Calculated properties

Heusler NbRu2Al ((001) plane strained biaxially by +1.5%) was studied in LDA, where its theoretical electronic band gap equals 0.0 eV.
Within GGA-PBEsol, hexagonal WTiGe2 in #187 is found to have an orientation-averaged ρλ product of 12.07 10⁻¹⁶ Ω m², a bulk resistivity × MFP, basal plane of 9.501 10⁻¹⁶ Ω m², a ρλ along the c-axis of 26.34 10⁻¹⁶ Ω m², a VRH Poisson's ratio of 0.292, a polycrystalline longitudinal sound velocity of 5.261 km s⁻¹ and a polycrystalline shear wave velocity of 2.854 km s⁻¹.
Within BEEF-vdW, rhombohedral ordered GeS0.2Se0.2Te0.6 in #160 is found to have a heat of formation of -0.1 eV/atom.
When unstrained SrO (Fm-3m) is measured, the electronic permittivity is 3.31 (square of refractive index). When unstrained SrO (rock-salt, Fm-3m) is measured, the refractive index is 1.87 (at 589 nm). Within LDA, rock-salt SrO ((001) plane strained biaxially by -0.8%) is found to have a lowest optical-branch frequency at the BZ center (negative for an imaginary mode) of 202.5 1/cm, an average ε∞ of 3.880, a n∞ (orientational average) of 1.970 and an extraordinary minus ordinary refractive index of -0.003.